{"compound": "In8As7P", "space_group": "F-43m", "system": "As vacancy, site 4a at 0 0 0", "method": "DD-RSH-CAM", "remark": "further charges may be stable", "transition level above valence band (+3/+1) [eV]": 0.06, "transition level below conduction band (+3/+1) [eV]": 0.52, "transition level above valence band (+1/0) [eV]": 0.58, "transition level below conduction band (+1/0) [eV]": 0.00}
{"compound": "α-quartz GeO2", "space_group": "P3121", "system": "Al on Ge's site next to interstitial H", "method": "r²SCAN", "transition level above valence band (+1/0) [eV]": 0.06}
{"compound": "chalcopyrite CdSiAs2", "system": "C at the As position", "method": "r2SCAN with HSE06 band edges", "transition level above valence band (0/-1) [eV]": 0.02, "transition level below conduction band (0/-1) [eV]": 1.41}
{"compound": "hexagonal Ca3Ge4", "space_group": "P6_3/m, #176", "system": "H interstitial", "method": "HSE06", "remark": "further charges may be stable", "transition level above valence band (+1/-1) [eV]": 0.48, "transition level below conduction band (+1/-1) [eV]": 0.22}